DFT results

PBEsol predicts that Bi substituting for V in MgV2O4 (I41/amd) (1 in 8) has a near-Fermi-level density of states (DOS, window half-width ≈ 0.4 eV) of 0.560 states/eV per atom, a spin polarization P close to the Fermi level of -4.34 %, a total spin moment m_s of the cell of 1.08 Bohr magnetons and a largest atomic spin magnetic moment of 1.575 Bohr magnetons.
DD-r²SCANH predicts that Rb3OI (P63/mmc) has a computed largest energy gap near the Fermi level of 3.565 eV and a computed energy gap between occupied and unoccupied states of 3.565 eV.
r2SCAN predicts that Sn_Mo in 2H-MoTe2 (1 out of 8) (remark: doubtful: the moment doesn't fit the electron count, so bands are partly filled on this k-mesh) has a total spin moment m_s of the cell of 0.634 Bohr magnetons and a largest atomic spin magnetic moment of 0.172 Bohr magnetons.
HSE06 predicts that Se substituting for O in RaPdO2 (Cmcm) (1 in 16) has an a-axis lattice constant of 6.082 angstrom, a unit-cell edge length b of 9.447 angstrom, a unit cell dimension c of 5.417 angstrom, an average nearest-neighbor distance at the 2-coordinate dopant site of 2.444 angstrom and a ΔV/V (per-atom volumes) of 4.050 %.